Calculated properties

* Cs5SiBiAs2 [Pnma, no. 62]: r²SCAN calculated density 4.58 g/cm^3, signed distance to the hull of all other phases (positive above) 19 meV per atom, energy of cohesion 2.33 eV atom⁻¹
* Rb3AsTe3 [C2/c, no. 15], temperature: 300: r2SCAN+rVV10 c-axis lattice thermal conductivity at 300 K from the Boltzmann transport equation with r2SCAN 0.33 W/(m·K)
* K2NaAlH2F4 [I4/mmm, no. 139]: r2SCAN+rVV10 calculated density 2.66 g/cm^3, signed distance to the hull of all other phases (positive above) 14 meV per atom, energy of cohesion 3.94 eV atom⁻¹
* ScInO3 [R-3, no. 148]: Boltzmann equation in r2SCAN off-diagonal fraction κ_OD/κ_L at 300 K (BTE, r2SCAN) 2.94 %, κ_L anisotropy (max/min) at 300 K from the r²SCAN phonon BTE 1.04, lattice thermal conductivity along the least conductive direction at 300 K (BTE, r2SCAN) 11.16 W/(m·K), r2SCAN BTE mode-averaged phonon linewidth normalized by frequency at 300 K 1.71 %, direction-averaged lattice contribution to the thermal conductivity at 300 K from Boltzmann transport theory at the r2SCAN level 11.43 W/(m·K)
* KHf2SbSe6 [P-31m, no. 162]: r²SCAN V/N 31.7 Å³/atom
* TaO2Br [P4/mmm]: r²SCAN V/N 20.9 Å³/atom
* CsLiMg3Bi2Se [Aem2, no. 39], donors: 10, acceptors: 10, bias: 0.3: HSE06 with spin-orbit coupling, on the junction's k-mesh theoretical band gap of the junction material with spin-orbit coupling 1.15 eV
* GeB2O5 [C2, no. 5]: r²SCAN calculated density 3.62 g/cm^3, signed distance to the hull of all other phases (positive above) 77 meV per atom, energy of cohesion 6.00 eV atom⁻¹
* Co3InSnS2 [R-3m], temperature: 300: Boltzmann equation in the hybrid HSE06 average lattice thermal conductivity at 300 K from the Boltzmann transport equation (HSE06) 7.48 W/(m·K), lattice thermal conductivity along the least conductive direction at 300 K (BTE, HSE06) 4.44 W/(m·K), lattice thermal conductivity anisotropy ratio κ_max/κ_min at 300 K (BTE, HSE06) 2.03, mode-averaged relative phonon linewidth ⟨Γ/ω⟩ (HSE06 + BTE, 300 K) 1.49 %, κ_C/(κ_P + κ_C) at 300 K (phonon BTE, HSE06) 2.19 %
* BiMgO3 [R3]: r²SCAN incompressibility 123 GPa
* Ti2O3 (titanium(III) oxide) [Immm, no. 71]: r2SCAN+U enthalpy of formation -3.15 eV atom⁻¹ [expt.: Ti2O3 (β, R-3c): formation enthalpy = -1520.9 kJ/mol (298 K)]
* Na2ZnPbSn4 [P1]: r²SCAN magnetization M 0.00 μ_B/atom
* Hf3ZrO8 [P-42m, no. 111]: r²SCAN electronic part of the relative permittivity (ε_el) 4.81, frequency of the lowest-lying optical mode 65 cm⁻¹, maximum zone-center phonon frequency with LO-TO splitting 730 cm⁻¹
* Cu2HgSiTe2S2(110) [C2, no. 5]: r²SCAN (remark: may be polar) surface energy γ 0.40 J m⁻²
* ReAlSi [P4/nmm]: r²SCAN enthalpy of formation -0.52 eV atom⁻¹
* tetragonal cesium azide [I4/mcm, no. 140]: r²SCAN enthalpy of formation -0.19 eV atom⁻¹ [expt.: formation enthalpy = -9.92 kJ/mol]
* CsMoBr4 [P21/c], temperature: 300: r²SCAN Γ_4ph/Γ_total of heat-carrying phonons at 300 K (r2SCAN, BTE) 21.3 %, phonon mean free path at 50% cumulative lattice thermal conductivity at 300 K (BTE, r2SCAN) 3.3 nm
* SnGe [F-43m]: Meep, on r2SCAN wire-grid polarizer extinction ratio at 193 nm 9.4 dB, TM transmittance of the wire-grid polarizer at 193 nm 28 %
* NaLiYScSeS3 [R-3m, no. 166]: r²SCAN V/N 20.9 Å³/atom
* ScHf3Be4Ge4 [P-6m2]: GGA-PBEsol incompressibility 134 GPa
* Ti2TaVC4 [P63/mmc, no. 194]: GGA-PBEsol magnetization M 0.00 μ_B/atom
* Ba2ZrO3(TeO3) [Cm, no. 8]: HSE theoretical band-gap energy 3.03 eV
* SrTa2Si4O14 [Cmm2, no. 35]: r²SCAN calculated density 4.33 g/cm^3, energy of cohesion 6.73 eV atom⁻¹
* Y6Al2CH(111) [Fm-3m, no. 225]: r²SCAN surface energy γ 0.96 J m⁻²
* Cs4Hg3Zn3Ge2Se12 [C2/c, no. 15]: r²SCAN theoretical band-gap energy 1.37 eV
* BaSO3 (barium sulfite) [R3m, no. 160]: r2SCAN, for one domain at 0 K magnitude of the longitudinal piezoelectric coefficient d_33 along c 35.3 pC/N
* half-Heusler ZrRuTe, gap: HSE06, wavelength: 365, period: 100, width: 30, height: 150: Meep, on r2SCAN with the gap of HSE06 wire-grid polarizer extinction ratio at 365 nm 52.0 dB, TM transmittance of the wire-grid polarizer at 365 nm 53 %
* BiPO4 (bismuth phosphate) [P21/c, no. 14], temperature: 300: Boltzmann equation in PET-MAD, on a structure that the potential relaxed and DFT didn't directionally averaged lattice contribution to the thermal conductivity at 300 K (MLFF + BTE) 1.35 W/(m·K), phonon thermal conductivity in the direction of highest conductivity at 300 K from Boltzmann transport calculations with an ML potential 1.54 W/(m·K), LTC in the most thermally resistive direction at 300 K from the phonon Boltzmann equation with MLIP force constants 1.21 W/(m·K), κ_L,max/κ_L,min at 300 K (MLIP, BTE) 1.27, isotropic average of κ_l at 300 K in the absence of isotopic disorder (MLFF-based Boltzmann transport calculation) 1.35 W/(m·K), MLIP-predicted mean relative line width of the phonon modes at 300 K from the Peierls-Boltzmann equation 4.81 %
* Fe2IrAu5 [P4/mmm]: r²SCAN incompressibility 170 GPa
* Nb2Tc2C3 [C2/m], (31-1) surface: GGA-PBEsol surface energy γ 1.72 J m⁻²
* YFe3IrAs12 [R-3, no. 148]: r²SCAN calculated density 7.73 g/cm^3, signed distance to the hull of all other phases (positive above) 25 meV per atom, energy of cohesion 3.89 eV atom⁻¹
* CsTlZrTe2Se [P21/c, no. 14]: r²SCAN shear modulus 5 GPa, elastic modulus 13.6 GPa